## HgZn2Se3 (Imm2), (100) facet, 6.1 Å thin film
PBE+D3(BJ) results
ionization energy: 5.51 eV

## BiSbSeTe2 (P2/m), 2D form, 2 layers thick
HSE06 hybrid DFT results
conduction band minimum below the vacuum level: 4.39 eV

## wurtzite CdO, (10-10) facet, 9.3 Å thin film
DFT (PBE) results
conduction band minimum below the vacuum level: 5.07 eV

## Mg2ZnO3 (Immm)
HSE06 hybrid DFT results
calculated max. energy gap near EF: 4.698 eV
calculated energy separation between the highest filled and lowest empty states: 4.698 eV

## ZrGe2SiO8 (C2/m)
DFT (PBE) results
calculated max. energy gap near EF: 2.401 eV
calculated energy separation between the highest filled and lowest empty states: 2.401 eV

## monoclinic InSe, 2D form, 2 layers thick
PET-OMAD-S+D3(BJ) (machine-learned potential) results
energy of cleavage: 0.85 J/m²

## PtPd3Ni2Si3 (Amm2), (010) facet, 21.1 Å thin film
WC results
WF: 4.61 eV

## cubic GeTe (Fm-3m), (100) facet, 18.0 Å thin film
DFT (PBEsol) results
conduction band minimum below the vacuum level: 3.86 eV
measured: GeTe (R3m): electron affinity 4.2 eV (2e+20 carriers per cm³, from Al-Al2O3-GeTe junction, tunnelling)